Simulation summary

Q: What does HSE06 on r2SCAN+rVV10 geometries give for a freestanding (112)-oriented tetragonal ZrO2 (P42/nmc) thin film with a thickness of 8 cation layers (Miller indices referred to a 3.6 × 3.6 × 5.2 Å cell, under -1.5% biaxial strain, clean surfaces) (remark: not checked against measurements; the k-mesh can miss a band edge)?
A: The ionisation energy (mean of both faces) is 6.77 eV, the electron affinity (mean of both faces) is 2.00 eV and the calculated band gap (counting any surface states) is 4.78 eV.

Q: What does r2SCAN+rVV10 give for a free-standing (010) film of 12 cation layers cut from polar orthorhombic (Pca21) Hf0.5Zr0.5O2 (polar axis c, Hf and Zr in alternate planes, bare) (remark: not checked against measurements; the k-mesh can miss a band edge)?
A: The ionisation energy (mean of both faces) is 7.39 eV, the electron affinity (mean of both faces) is 3.21 eV and the calculated band gap (counting any surface states) is 4.19 eV.

Q: What does one-shot HSE06 on r2SCAN+rVV10 orbitals and geometries give for a free-standing (001) film of 8 cation layers cut from monoclinic (P21/c) HfO2 (bare) (remark: not checked against measurements; the k-mesh can miss a band edge)?
A: The ionisation energy (mean of both faces) is 8.16 eV, the electron affinity (mean of both faces) is 2.77 eV and the calculated band gap (counting any surface states) is 5.39 eV.